{"formula": "GeS2", "sg": "I-42d", "case": "In substituting for Ge, 1 in 16", "xc": "DFT-LDA", "remark": "doubtful: the moment doesn't fit the electron count, so bands are partly filled on this k-mesh", "net spin magnetic moment per cell [μB]": 0.722, "highest spin magnetic moment among all atomic sites [μB]": 0.052}
{"formula": "LiNSeTh", "sg": "R-3m", "case": "cadmium on the lithium site, 1 in 8", "xc": "r²SCAN", "remark": "doubtful", "net spin magnetic moment per cell [μB]": 0.336, "highest spin magnetic moment among all atomic sites [μB]": 0.027}
{"formula": "CdKN3O6", "sg": "R3", "case": "neutral nitrogen-site vacancy, 33-atom cell", "xc": "DFT-LDA", "net spin magnetic moment per cell [μB]": 1, "highest spin magnetic moment among all atomic sites [μB]": 0.530}
{"formula": "MgMnPd14", "sg": "P4/mmm", "case": "neutral palladium-site vacancy (site 1 of 5), 32-atom cell", "xc": "r²SCAN+rVV10", "remark": "doubtful", "net spin magnetic moment per cell [μB]": 14.77}
{"formula": "AsMnO6Sr2", "sg": "I4/m", "case": "nitrogen on the oxygen site (site 1 of 2), 1 in 24", "xc": "N12", "net spin magnetic moment per cell [μB]": 14.93, "highest spin magnetic moment among all atomic sites [μB]": 3.237}
{"formula": "delafossite AgInO2", "case": "gold on the indium site, 1 in 7", "xc": "GGA-PBEsol", "net spin magnetic moment per cell [μB]": 1.926, "highest spin magnetic moment among all atomic sites [μB]": 0.759}
{"formula": "CdMg2S2Se", "sg": "Cmc21", "case": "antimony on the magnesium site, 1 in 12", "xc": "GGA-PBEsol", "net spin magnetic moment per cell [μB]": 1, "highest spin magnetic moment among all atomic sites [μB]": 0.303}
{"formula": "ordered SrHf0.5Ti0.5O3", "sg": "C2/m", "case": "neutral fluorine interstitial defect, 30-atom cell", "xc": "GGA-PBEsol", "net spin magnetic moment per cell [μB]": 1, "highest spin magnetic moment among all atomic sites [μB]": 0.424}